1. C in Fd-3m, cubic, under [211] uniaxial tensile stress: r2SCAN meta-GGA E (small strain) 1196 GPa
2. hydroxylated α-cristobalite SiO<sub>2</sub>(101) (4.9 OH/nm², single silanols), etch step (*O)3Si(CH3) + HCl(g) → (*O)3SiCl + CH4(g) (HCl replacing CH3), simulation box with 1.63 nm² in-plane area: r²SCAN+rVV10 (remark: not checked against measurements) E<sub>ads</sub> = E(surface + reactant) − E(surface) − E(reactant) -0.40 eV, overall reaction energy (isolated reactants to isolated products) -0.87 eV, reaction energy ΔE at the most favourable site found (isolated reactants to isolated products) -0.98 eV, E(adsorbed products) − E(separated reactants) -1.00 eV, E<sub>des</sub> of the gaseous product 0.13 eV
3. chlorine-passivated Si(100)-2×1 surface with one chlorine atom on each dimer atom, etch step (*Si)2(*SiCl)Si• + CH2F2(g) → (*Si)2(*SiCl)SiF + CH2F(g) (the dangling bond taking F from CH2F2), simulation box with 1.18 nm² in-plane area: HSE06-D3(BJ)//r²SCAN+rVV10 with a ωB97M-V cluster correction (remark: not checked against measurements) E<sub>ads</sub> = E(surface + reactant) − E(surface) − E(reactant) -0.18 eV, overall reaction energy (isolated reactants to isolated products) -0.54 eV, E(adsorbed products) − E(separated reactants) -0.67 eV, E<sub>des</sub> of the gaseous product 0.13 eV
4. c-In<sub>2</sub>O<sub>3</sub>, Ca dopant on an In site, charge 0, spin 1/2, on the In site with 6 O at a mean 2.18 Å, about C1 symmetry, nucleus: In with 5 O at 2.08 to 2.21 Å, 2.53 Å from the atom with the most spin: HSE06 hybrid DFT (remark: a lower, rearranged state exists; the isotropic part lacks core polarization) ¹¹⁵In isotropic hyperfine constant -229 MHz, anisotropic ¹¹⁵In hyperfine interaction constant b (A∥ = a + 2b) -2.95 MHz
5. the Σ9 (552)/(-1-12)[1-10] asymmetric tilt grain boundary in CsCl-type RhAl: r2SCAN meta-GGA (remark: not checked against measurements) grain boundary energy 1.681 J/m^2, excess volume per unit interface area 0.46 angstrom
6. a-TiO<sub>2</sub> with an OH site density of 4.1 sites/nm², reaction O-H* + MoO2Cl2 → O-MoO2Cl* + HCl at a full inhibitor layer of ethanol (bound by EtOH + OH* → C2H5O* + H2O; 4.1 per nm²), less one molecule per cell,, 1.46 nm² of surface per supercell: optB88-vdW//r²SCAN+rVV10 (remark: not checked against measurements; one patch of a glass that a learned potential made) overall reaction energy, separated reactants to separated products 0.23 eV
7. amorphous oxide with a metal composition of In:Ga:Zn = 1:2:1, O atom (neighbours Ga at 1.84 Å (which has 5 O), Ga at 1.85 Å (4 O), Zn at 2.16 Å (5 O), Zn at 2.44 Å (5 O)), pristine structure from quench run 1: HSE06 ΔSCF on r²SCAN geometries (remark: not checked against measurements; a learned potential made the glass) O 1s BE shift vs. mean O BE of the defect-free film -0.12 eV
8. Pd<sub>2</sub>In in Pnma, orthorhombic, relaxed using the r2SCAN functional, b the shortest axis and c the longest: HSE06 hybrid DFT Sharvin conductance per unit area through the (111) plane 0.589 ×10¹⁵ S/m²
9. 90.0° [110] (-1 1 0)/(0 0 -1) asymmetric tilt grain boundary in CsCl-type NiAl: RPBE (remark: not checked against measurements) grain boundary energy 1.05 J/m^2
10. the reaction CoCp(CO)* → Co(CO)* + (Cp)* on Al/Co-terminated CoAl(110): RPBE//rev-vdW-DF2 (remark: may include the slab's own magnetism; DFT didn't follow the whole path) energy barrier for the surface reaction from the adsorbed initial state 1.42 eV
11. aqueous [MoF(H2O)5]²⁺, octahedral, quartet: ωB97M-V/SMD//B3LYP-D4 with no outer waters IAO-derived charge on the molybdenum atom 1.59 e, intrinsic atomic orbital (IAO) partial charge of the F ligand -0.63 e, mean IAO fragment charge per aquo ligand 0.21 e, q<sub>IAO</sub>(most positive H) 0.450 e, spin population on Mo 2.84
12. single Zr adatom on a free-standing pristine GaS monolayer: HSE06+rVV10 on r²SCAN+rVV10 geometries (remark: not checked against measurements; the atom pulls one of the sheet's from its place; a trap on the path costs more to leave; assumes that the spin changes freely) trans-sheet penetration energy barrier measured from the as-landed position 0.89 eV
13. rutile TiO2 with 2 N for O and 1 O vacancy in 16 formula units, lowest arrangement found, stress-free, space group Cm, the ideal rutile cell's axes a ≤ b: DFT (PBEsol) (remark: the same calculation in r2SCAN+rVV10 missed its lab check; the cell is polar, so this may be a frozen ferroelectric's response; undoped rutile TiO2 comes out much too soft) frequency of the soft mode polarized along a 55 cm-1, soft-mode frequency along the b axis 55 cm-1, frequency of the soft mode polarized along c 55 cm-1, a-axis soft-mode contribution normalized to the a-axis ionic dielectric constant 0.19, ratio of the soft-mode dielectric strength to the ionic permittivity along b 0.19, Δε<sub>soft</sub>/ε<sub>ion</sub> along c 0.57
14. one H atom captured in an O vacancy in a-InGaZnO_x (In:Ga:Zn = 4:2:3), one H–Ga bond (1.58 Å) and one H–In bond (2.41 Å), first O neighbour of H at 2.64 Å, defect in the +1 charge state: r2SCAN meta-GGA (remark: a learned potential made the glass; this method's wavenumbers just missed their lab check) highest-frequency H vibrational mode (harmonic) 1812 cm-1, QTAIM charge of H -0.41 e
15. gas-phase reaction AlH3(NEtMe2) + HF → AlH2F(NEtMe2) + H2: transition-state theory on PBE0-D3(BJ) (remark: not checked against measurements; the reactants first form a complex; the barrier from the reactants' complex may be much higher) common logarithm of the pseudo-unimolecular rate constant in s⁻¹ at 200 °C with the co-reactant at 100 Pa 2.9, common logarithm of the pseudo-unimolecular rate constant in s⁻¹ at 300 °C with the co-reactant at 100 Pa 2.8, common logarithm of the pseudo-unimolecular rate constant in s⁻¹ at 400 °C with the co-reactant at 100 Pa 2.7
16. cyclo[CH(O)CHCHCHCH]* → cyclo[CCHCH(O)CHCH]* + H* on W(110): rev-vdW-DF2 (remark: not checked against measurements) reaction energy for separately adsorbed reactants and products -0.18 eV
17. wurtzite GaN with Mg on 25% of the cation sites and Ti on 25% of the cation sites, stress-free, one quasi-random Ga24Mg12Ti12N48 cell, lowest unconstrained path found for polarization reversal in 48 formula units: HSE06 on r²SCAN+rVV10 geometries calculated band-gap energy (at the transition state) 2.69 eV
18. amorphous oxide with a metal composition of In:Ga:Zn = 2:1:1, O atom (neighbours Ga at 1.98 Å (which has 3 O), In at 2.17 Å (5 O), Zn at 2.17 Å (3 O), In at 2.21 Å (6 O); 2.8 Å from the defect) at an O vacancy holding one H (charge 0; as H on metal; the missing O was bonded to 3 In and 1 Zn; nearest metals Ga at 1.7 Å, In at 1.8 Å, In at 2.3 Å, Zn at 2.9 Å and In at 3.6 Å): LAK on r²SCAN geometries (remark: a learned potential made the glass; this form is never the stable one in HSE06) s-channel spin population in the atom's projector augmented-wave sphere 0.009 electrons, on-site p spin magnetisation within the PAW radius 0.062 electrons
19. Ta in Im-3m, free-standing 1.17 nm thick (110) film, 5 atomic layers, with 6.5 O atoms/nm² adsorbed in an ordered layer on the top face, 300 K, current along [1-1-1]: RPBE on rescaled r²SCAN geometries (remark: not checked against measurements) ballistic conductance per unit width for a Fermi level shift of -0.2 eV 15.6 G₀/nm, ballistic conductance per unit width for a Fermi level shift of -0.1 eV 15.3 G₀/nm, ballistic conductance per unit width for a Fermi level shift of +0.1 eV 14.4 G₀/nm, ballistic conductance per unit width for a Fermi level shift of +0.2 eV 14.0 G₀/nm
20. pristine ruthenium (0001) substrate, C atom (in CO; bonded to O, and to 3 Ru of the surface; one of 2 alike) of reacted Cr(CO)6 (split into C4CrO4 (on Ru) and 2 × CO (on Ru)), surface coverage 0.99 nm⁻²: r²SCAN ΔSCF on r²SCAN+rVV10 geometries (remark: its lab check passed, but had no case like this; other products may be lower) Fermi-referenced C 1s XPS binding energy calibrated to a single measured peak 285.01 eV
21. m-HfO<sub>2</sub>, Cr dopant on a Hf site, charge 0, spin 1, about C1 symmetry, nucleus: Hf with 7 O at 2.03 to 2.24 Å, 3.09 Å from the atom with the most spin: PBEsol on HSE06 geometries local spin population from Voronoi analysis 0.006 electrons
22. dissociative electron capture by gaseous Ti(SiCl<sub>3</sub>)Cl<sub>3</sub> to form the TiCl<sub>3</sub>⁻ anion and neutral SiCl<sub>3</sub>: ωB97M-V//ωB97X-D3(BJ) (remark: not checked against measurements) thermochemical threshold at 0 K -0.53 eV
23. gas-phase reaction InCl2(Me-amd) → InCl2 + Me-amd, Me-amd: N,N'-dimethylacetamidinato: a collision-limit estimate on ωB97M(2)//PBE0-D3(BJ) (remark: not checked against measurements) log10 of an upper bound on the high-pressure rate constant in s⁻¹ at 200 °C -19.6, log10 of an upper bound on the high-pressure rate constant in s⁻¹ at 300 °C -12.8, log10 of an upper bound on the high-pressure rate constant in s⁻¹ at 400 °C -8.0
24. the reaction Ti(N(CH3)2)(NH)* → Ti(HN(CH3)2)N* on N/Ti-terminated TiN(100): RPBE//rev-vdW-DF2 (remark: this method puts whole depositions too far uphill) reaction energy for separately adsorbed reactants and products 0.73 eV